Q: What does PBEsol give for polar orthorhombic (Pca21) ZrO2 with Sc on 6.25% of the cation sites, compensating vacancies on 1.56% of the O sites and uncompensated vacancies on 1.56% of the O sites (stress-free, one quasi-random Zr30Sc2O62 cell, single domain, axis 1 the long one and 3 along the polarization as counted from fluorite) (remark: not checked against measurements)?
A: The piezoelectric constant e33 is -1.52 C/m², the piezoelectric constant e31 is -1.13 C/m², the piezoelectric constant e32 is -1.53 C/m², the piezoelectric constant e15 is -0.17 C/m² and the piezoelectric constant e24 is 0.80 C/m².